{"formula": "HoPtAu", "sg": "P-62m", "case": "(11-21) surface, another cut", "xc": "r2SCAN", "surface energy [J/m2]": 1.23}
{"formula": "HfMnSi", "sg": "Pnma", "case": "(112) surface", "xc": "r2SCAN", "surface energy [J/m2]": 2.08}
{"formula": "FeIr3(211)", "sg": "Pm-3m", "xc": "r2SCAN", "surface energy [J/m2]": 2.71}
{"formula": "Mg3GePo4(211)", "sg": "Pm-3m", "xc": "r2SCAN", "remark": "perhaps lowered by a distortion", "surface energy [J/m2]": 0.36}
{"formula": "Lu2Cd(NO3)8(100)", "sg": "I-4", "xc": "r2SCAN", "surface energy [J/m2]": 0.14}
{"formula": "GaTcO4(312)", "sg": "I4_1md", "xc": "r2SCAN", "surface energy [J/m2]": 1.20}
{"formula": "Sb2As2Se3(10-14)", "sg": "R-3m", "xc": "r2SCAN+D4", "surface energy [J/m2]": 0.39}
{"formula": "As2Te3", "sg": "P63", "case": "(10-12) surface", "xc": "r2SCAN+D4", "remark": "may be polar", "surface energy [J/m2]": 0.36}
{"formula": "ZrNb3Cr2Mn6(010)", "sg": "Cm", "xc": "r2SCAN", "surface energy [J/m2]": 2.19}
{"formula": "Li3GaBi2(010)", "sg": "Ibam", "xc": "r2SCAN+rVV10", "surface energy [J/m2]": 0.41}
{"formula": "Tl3In2O5(OH)5(010)", "sg": "Pmn2_1", "xc": "r2SCAN+rVV10", "surface energy [J/m2]": 0.88}
{"formula": "Nb6Mn6Zn2GeSi3(11-21)", "sg": "P-6", "xc": "r2SCAN", "surface energy [J/m2]": 2.32}
{"formula": "HfMn(110)", "sg": "Pm-3m", "xc": "r2SCAN", "surface energy [J/m2]": 1.61}
{"formula": "CuAl(111)", "sg": "P2_13", "xc": "PBEsol", "surface energy [J/m2]": 1.32}
{"formula": "TiV2N3(01-11)", "sg": "P-3m1", "xc": "r2SCAN", "surface energy [J/m2]": 2.06}
{"formula": "CsBiMn4Te3(111)", "sg": "Amm2", "xc": "r2SCAN+rVV10", "surface energy [J/m2]": 0.55}
{"formula": "Co2TiIn(111)", "sg": "P4/mmm", "xc": "r2SCAN", "surface energy [J/m2]": 1.98}
{"formula": "Rb4MnCl6(10-11)", "sg": "R-3c", "xc": "r2SCAN+U+rVV10", "surface energy [J/m2]": 0.31}
{"formula": "LiCaFeN2(11-20)", "sg": "P3m1", "xc": "r2SCAN", "surface energy [J/m2]": 1.16}
{"formula": "Ca5P3", "sg": "C2/m", "case": "(130) surface", "xc": "r2SCAN", "surface energy [J/m2]": 0.84}
{"formula": "Ru2O5(20-1)", "sg": "C2/c", "xc": "r2SCAN", "surface energy [J/m2]": 1.09}
{"formula": "LaGaTcO5", "sg": "Pbam", "case": "(201) surface", "xc": "r2SCAN", "surface energy [J/m2]": 1.22}
{"formula": "Be3SiB2(102)", "sg": "I-42d", "xc": "r2SCAN", "surface energy [J/m2]": 1.93}
{"formula": "Al2O3(100)", "sg": "P2/m", "xc": "r2SCAN", "remark": "may be polar", "surface energy [J/m2]": 1.76, "lab value": "Al2O3 (phase not stated): mean surface energy = 0.905 J/m² (face)"}